Crystal & Case & Theory & Remark & Result \\
\hline
clean Si(100)-p(2×2) surface with asymmetric dimers & N atom (bonded to 2 C and Zr; one of 2 alike) of intact adsorbed Zr(NEtMe)4, coverage = 0.42/nm2 & r²SCAN on r²SCAN+rVV10 geometries & partly dissociated, with a bond stretched by over 18% & net Bader charge of the nitrogen atom in the ground state -1.26 e; q$_{Bader}$(N) with the core hole (hole charge included) -1.20 e; number of electrons gained by the adsorbate on core-hole formation from Bader analysis, which overestimates the charge transfer 0.32 \\
bare β-Si3N4(0001) & surface N atom (bonded to 2 Si, and to W of the adsorbate; 0.2 Å below the adsorbate-free surface's top heavy atom) beside the adsorbed product of the step WF5* → WF4* + F* (earlier: WF6 dissociates at its bond to F), coverage 0.67 per nm² & r²SCAN on r²SCAN+rVV10 geometries & the surface is metastable, as it has a lower form; the product may have lower forms; less sure, as electrons probably drifted into a level that the hole pulls down & q$_{Bader}$(N) with the core hole (hole charge included) -1.45 e \\
a-Ta$_2$O$_5$ with OH coverage of 4.7 nm⁻² & N atom (in C9H17N2Zr; bonded to 2 C and Zr; one of 2 alike) of the adsorbed product of the step O-H* + ZrCp(NMe2)3 → O-Zr(C5H5)(NMe2)2* + HNMe2, coverage = 0.79/nm2 & r²SCAN on r²SCAN+rVV10 geometries & one small patch, and a learned potential made the glass; the surface is metastable, as it has a lower form; the product may have lower forms & net Bader charge of the nitrogen atom in the ground state -1.29 e; q$_{Bader}$(N) with the core hole (hole charge included) -1.21 e; number of electrons gained by the adsorbate on core-hole formation from Bader analysis, which overestimates the charge transfer 0.11; full span of initial-state N 1s XPS shifts within the set of like atoms (highest − lowest) 0.27 eV \\
bare Rh(111) slab & N atom (bonded to 2 C and Hf) of intact adsorbed HfCp(NMe2)3, coverage = 1.01/nm2 & r²SCAN on r²SCAN+rVV10 geometries & partly dissociated, with a bond stretched by over 18% & net Bader charge of the nitrogen atom in the ground state -1.28 e \\